| formula | symmetry | system | theory | remark | enthalpy relative to the bcc structure [meV/atom] |
|---|---|---|---|---|---|
| elemental manganese | Fm-3m | under an applied pressure of 6 GPa | r²SCAN | doubtful: it includes the strain energy of another functional's geometry | 106.6 |